## Ge, interstitial titanium, at the measured lattice, charge +1, spin 3/2, about Td symmetry, nucleus: Ge with 4 Ge at 2.44 to 2.52 Å and 1 Ti at 2.88 Å, 2.88 Å from the atom with the most spin, mean of 6 alike
DD-PBE0 on HSE06 geometries results
remark: the isotropic part lacks core polarization
isotropic ⁷³Ge hyperfine coupling a: 0.53 MHz
axial ⁷³Ge hyperfine coupling b (A∥ = a + 2b): -1.42 MHz

## alpha-quartz GeO2, fluorine–yttrium defect pair (F_O–Y_Ge), charge +1, spin 1/2, about C1 symmetry, nucleus: Ge with 4 O at 1.73 to 1.74 Å, 4.41 Å from the atom with the most spin
HSE06 results
remark: the isotropic part lacks core polarization
isotropic ⁷³Ge hyperfine coupling a: 0.78 MHz
axial ⁷³Ge hyperfine coupling b (A∥ = a + 2b): -0.02 MHz